DFT results

Q: What does r²SCAN+D3(BJ)-ATM give for Li_Mg in MgCuAl₂ [#63] (1 in every 12 substituted) (remark: doubtful: it includes the strain energy of another functional's geometry)?
A: The ΔE_sub is -0.03 eV.